Crystal  Case  Theory  Remark  Result
short-circuited TiB2(0001)/Al0.67Sc0.33N(0001)/TiB2(0001) capacitor with a wurtzite film and B-terminated electrodes  8 cation planes thick, ordered alloy with zigzag chains of the rarer cation, AlB2-type TiB2 strained to fit the film, abrupt single-domain model, at the interface that the polarization points away from  r2SCAN+rVV10  not checked against measurements; the electrode is strained by up to 6.8%; an electrode reconstructed  areal number density of film N to electrode B contacts 10.9 per nm²; minimum N(film)–B(electrode) interatomic distance d_min 1.49 angstrom; mean contact distance d(N_film–B_electrode) 1.54 angstrom; areal number density of film Sc to electrode B contacts 14.5 per nm²; minimum Sc(film)–B(electrode) interatomic distance d_min 2.56 angstrom; mean contact distance d(Sc_film–B_electrode) 2.72 angstrom
short-circuited TiB2(0001)/AlN(0001)/TiB2(0001) capacitor with a wurtzite film and B-terminated electrodes  8 cation planes thick, AlB2-type TiB2 strained to fit the film, abrupt single-domain model, at the interface that the polarization points away from  r2SCAN+rVV10  not checked against measurements  areal number density of film N to electrode B contacts 12.0 per nm²; minimum N(film)–B(electrode) interatomic distance d_min 1.60 angstrom; mean contact distance d(N_film–B_electrode) 1.60 angstrom